Simulation summary

Formula & Space group & System & Functional & Remark & Result \\
\hline
bare (111) face of copper & - & reaction Hf(NEtMe)4 → C12H31HfN4* + H* (by C-H scission; Hf(NEtMe)4 = tetrakis(ethylmethylamido)hafnium) at a full inhibitor layer of acetic acid (bound by AcOH → C2H3O2* + ½ H2; 6.7 per nm²), simulation cell cross-section 1.48 nm² & r2SCAN+rVV10 & not checked against measurements; the inhibitors move aside, over an unknown barrier & apparent barrier (transition state vs. separated reactants) 1.79 eV; activation barrier from the adsorbed state 2.39 eV; ΔE‡ shift of the TS level by the inhibitor (inhibited − uninhibited, best site on each) 3.12 eV \\
alpha-quartz SiO2 & P3221 & P on Si's site next to a vacancy of O, charge 0, spin 1/2, about C1 symmetry, nucleus: O with 2 Si at 1.61 to 1.64 Å, 1.64 Å from the atom with the most spin, the lower in isotropic coupling's size of 2 such & hybrid DFT (HSE06) & - & ¹⁷O Fermi contact term -39.0 MHz; A_dip(¹⁷O) (A∥ = A_iso + 2A_dip) -2.68 MHz; e²qQ/h for ¹⁷O -5.57 MHz; asymmetry parameter η 0.12; Voronoi spin population of the atom 0.018 electrons; PAW-sphere s spin population of the atom 0.004 electrons \\
CO adsorbed on the Al-terminated Al3Ta(110) surface & - & - & RPBE//rev-vdW-DF2 & the same calculation in rev-vdW-DF2 missed its lab check on binding energies & ΔG_ads (harmonic approximation, 200 °C, 10 Pa) 0.65 eV; ΔG_ads (harmonic approximation, 300 °C, 10 Pa) 0.88 eV; ΔG_ads (harmonic approximation, 400 °C, 10 Pa) 1.11 eV \\
silicon & - & complex formed by Al at a substitutional site and a Ni interstitial defect (Al_Si–Ni_i), charge 0, spin 1/2, about Cs symmetry, nucleus: Al with 1 Ni at 2.36 Å and 4 Si at 2.39 to 2.56 Å, part of the defect, 2.36 Å from the atom with the most spin & r2SCAN on HSE06 geometries & the isotropic part lacks core polarization & isotropic hyperfine parameter a for ²⁷Al 18.6 MHz; axial part b of the aluminum-27 hyperfine interaction (A∥ = A_iso + 2b) 12.7 MHz \\
bare Mo(110) & - & reaction [C4H7O]* + Mo(cht)(CO)3 → [C4H7O]Mo(cht)(CO)2* + CO (Mo(cht)(CO)3 = tricarbonyl(cycloheptatriene)molybdenum) at a full inhibitor layer of butanal (bound by butanal → C4H7O* + ½ H2; 5.9 per nm²), less one molecule per cell,, 1.54 nm² cell, gas at 10 Pa & transition-state theory on r2SCAN+rVV10 & not checked against measurements; a spectator ligand has slipped on or left its metal; an unconfirmed saddle; with estimated vibrations & kB T² d ln k/dT for the reaction from the adsorbed state at 250 °C 2.46 eV; log10(ν / s⁻¹) of the reaction out of the adsorbed state at 250 °C 9.7; log10 k_fwd (k_fwd in s⁻¹, adsorbed reactant) at 250 °C -14.0; log10 kr (reverse reaction, kr in s⁻¹) at 250 °C -0.2; decadic logarithm of the reaction probability per incident molecule at 250 °C -26.7 \\
wurtzite GaN & P63mc & interstitial Ga, net spin 0 μB at charge +3 and 1 μB at charge +2 & HISS & - & mass-weighted displacement ΔQ between charge states +3 and +2 2.71 amu^½ Å; ΔR_max between charge states +3 and +2 0.15 angstrom \\
SiCl4/a-InGaZnO4 with 6.9 surface OH groups per nm² & - & coverage 0.86 per nm², reacted: split into SiCl3 (on O) and Cl (on Ga), 1 Si-Cl bond opened & rev-vdW-DF2//r2SCAN+rVV10 & not checked against measurements; one small patch, and a learned potential made the glass; the surface is metastable, as it has a lower form; other products may be lower & reactive adsorption energy E_ads vs. gas-phase adsorbate (more negative = stronger binding) -2.00 eV \\
antipolar Pbca HfO2 (011) slab in vacuum (3 cation layers) & - & bare slab, Miller indices for a 10.0 × 5.2 × 5.0 Å cell & LDA on r2SCAN+rVV10 geometries & not checked against measurements & parent bulk phase energy with the monoclinic (P21/c) bulk set to zero 28.9 meV per cation \\
the reaction CCHCHCHCC* → CCHCHCHC* + C* on Ir(211) & - & - & r2SCAN+rVV10//rev-vdW-DF2 & the same calculation in rev-vdW-DF2 missed its lab check & forward activation barrier from the adsorbed reactant 1.05 eV \\
SrAu5 & P6/mmm & - & LAK & not checked against measurements & ρλ along the a axis at constant λ 16.4 ×10⁻¹⁶ Ω m²; c-axis ρ₀λ figure of merit in the constant-mean-free-path approximation 8.38 ×10⁻¹⁶ Ω m²; orientation-averaged ρ₀λ figure of merit in the constant-mean-free-path approximation 12.4 ×10⁻¹⁶ Ω m² \\
anatase polymorph of TiO2 with substitution of 1 Ti by Sr and 2 O by F in every 16 formula units & - & most stable configuration found, cell and ions fully relaxed, P-4m2 symmetry & r2SCAN+rVV10 & not checked against measurements & Sr effective coordination number 6; maximum atomic displacement of Sr relative to its ideal position 0.00 angstrom; maximum atomic displacement of O relative to its ideal position 0.56 angstrom; maximum atomic displacement of F relative to its ideal position 0.82 angstrom \\
the second transition state in the aqueous cleavage of the Si-O bond of Si(CH3)(OH)2-OSiH3 (a cluster model of a low-k organosilicate) by H2F3⁻ & - & 3 further explicit waters, etchant at 1 mol/L, associative path; at this point: H transfer & B3LYP-D4/C-PCM & - & Si–O(leaving group) distance 1.670 angstrom; imaginary-mode frequency νi (magnitude) 130 cm-1 \\